[r2SCAN+rVV10] Ti substituting for Cu at the coincidence interface of Al-terminated θ-CuAl2(001) with two sheets of graphene, most stable site, one solute atom per 1.08 nm², matched at 3:20 surface cells, rotated by 15°, graphene strained by 3.5% and -0.4% (remark: an idealized interface, with no sites tried inside the graphene): nearest Al neighbour distance from the Ti solute = 2.61 Å, nearest Cu neighbour distance from the Ti solute = 2.68 Å, Bader charge on the Ti solute atom = 0.87 e, Voronoi polyhedral volume of the Ti solute atom = 17.6 Å3